Calculated properties

When WRu4 in I4/m is calculated with HSE12s, the density of states within about 0.2 eV of the Fermi level is 0.744 states/eV per atom, the shear modulus (Hill average) is 182.4 GPa, the Young's modulus (Hill average) is 467.8 GPa, the elastic constant C11 is 568.0 GPa, the elastic constant C12 is 245.8 GPa and the elastic constant C13 is 271.9 GPa.